First-principles data

compound; symmetry; system; theory; result
tetragonal cobalt vanadium silicide Co2VSi2; No. 139; constrained to the Co2ZrSi2 lattice; r2SCAN+SOC; magnetic moment per atom 0.58 Bohr magnetons per atom
tetragonal hafnium zirconium titanium oxide Hf2ZrTiO8; No. 111; (001) plane strained biaxially by +0.5%; r2SCANh; calculated lowest direct bandgap 4.834 eV